Simulation summary

V_O + N near the interface of a-HfO2 on a-SiO2, distance from interface 1 into the amorphous HfO2: 0.3 Å | HSE06 (remark: one site in one model; the glass itself may hold the carrier; this method missed its lab check) | trap energy ET − EV for the +2/+1 transition, with respect to the a-HfO2 valence band: 0.96 eV